formula & case & theory & remark & result \\
\hline
dipolar dissociation (DD) channel e⁻ + CFI2 → F⁻ + [CI2]⁺ + e⁻ (gas phase) & - & r2SCAN-D4//ωB97X-D3(BJ) & not checked against measurements & thermochemical onset at 0 K 9.13 eV \\
reduced-density amorphous InGaZnO4 (ρ = 5.24 g cm⁻³) & O atom (bonded to 1 In, 1 Ga and 1 Zn; 3.72 Å from the defect) at an O vacancy (charge 0; the missing O was bonded to 1 Ga and 2 Zn; nearest metals Ga at 1.6 Å, Zn at 1.7 Å, Zn at 2.1 Å, Zn at 2.9 Å and Ga at 3.0 Å) & HSE06 on r2SCAN geometries & such values missed their lab check; a learned potential made the glass; includes a lasting rearrangement of the glass & C_Q (e²qQ/h) of ¹⁷O 5.43 MHz \\
overlayer of SiCl on Si-terminated Mo3Si(110) & periodic surface cell of 1.35 square nanometres & rev-vdW-DF2 & - & work function for an areal density of 0.7 adsorbates per nm² 4.92 eV; average net Bader charge on each adsorbate at 0.7 nm^-2 -0.21 e; work function for an areal density of 3.0 adsorbates per nm² 5.22 eV; average net Bader charge on each adsorbate at 3.0 nm^-2 -0.17 e; work function for an areal density of 4.4 adsorbates per nm² 5.40 eV; average net Bader charge on each adsorbate at 4.4 nm^-2 -0.14 e \\
the 180° domain wall on (10-10) in wurtzite BN & the zigzag inversion boundary IDB*, at -4% biaxial strain across the polar axis & r2SCAN+rVV10 & not checked against measurements & domain wall energy 982.2 mJ/m²; polarization change across the domain wall 456.2 μC cm⁻² \\